DFT results

At the HSE06 (VASP, unrelaxed) level, the Al-for-Si substitution at plane 3, site 1 (4-fold coordinated by Si) in a-Ti₀.₅₀Si₀.₅₀-on-Si contact sample 14 shows a segregation energy E_seg from the bulk of -1.49 eV and a change in electron Schottky barrier height of 0.432 eV.